Simulation summary

crystal, symmetry, functional, electrical resistivity at 300 K [uOhm cm]
Ti2In2N, R-3m, GGA-PBEsol, 28.7
ordered NbW0.5Mo0.5, "Fm-3m, no. 225", r²SCAN, 4.6